{"formula": "K2ThSnS4", "sg": "P2/m", "xc": "r²SCAN+SOC", "computed E_g [eV]": 1.7}